Simulation summary

Compound	Space group	System	observed	Theory	Remark	Result
NaCd2AlO4	Pmn21	Li dopant on a Cd site	-	derived from HSE06, and from the study of a defect (r2SCAN, against HSE06's band edges, with one trapped carrier's self-interaction removed)	-	impurity acceptor level depth, measured from the closest band edge 1.22 eV
CaLaInSnO6	Pc	-	-	HSE06	-	computed VBM–CBM gap 4.29 eV
(01-11) Au5Bi2Sb4 surface	P-3m1	-	-	LDA	-	surface energy 0.62 J/m²
Ta2O5 (ditantalum pentoxide)	C2221	-	Ta2O5 (phase not stated): shear modulus 58 GPa (effective C44 of textured sputtered film, surface acoustic waves), Young's modulus 144 GPa (film, dual ion beam sputtered, after annealing)	r2SCAN	-	modulus of rigidity (G) 101 GPa; Young's modulus E 260 GPa
BiSbO2S	C2/m	-	-	r2SCAN	-	formation energy -1.03 eV/atom
Sr3Sn2Se5	C2/m	-	-	r2SCAN+rVV10	-	formation energy -1.58 eV/atom
LiSr4BiTe3	Pbcm	-	-	r2SCAN+rVV10	-	computed VBM–CBM gap 1.52 eV
Mg2Zr5O12	P1	-	-	HSE06	-	computed Eg (direct) 5.65 eV; computed fundamental gap including spin–orbit effects 5.62 eV
BS (boron monosulfide)	P-3c1	-	-	rev-vdW-DF2	-	formation energy -0.45 eV/atom
Zn3Ga7Ge3N13	P63	-	-	r2SCAN	-	volumetric mass density 6.07 g cm⁻³; decomposition energy (negative if stable) 37 meV atom⁻¹; cohesive energy Ec 4.25 eV/atom
Zr2Co3Si	R-3m	-	-	r2SCAN	-	magnetic moment per atom 0.00 μB/atom
(011) RbMoSbO6 surface	Ima2	differently terminated	-	r2SCAN	perhaps lowered by a distortion	surface energy 0.74 J/m²